Calculated properties

According to SOGGA11, orthorhombic Zr$_5$Sn in Cmmm has a formation energy of -0.3 eV/atom.
According to DFT-PBEsol, Fe3PdO in Pm-3m has a theoretical band gap of 0.0 eV.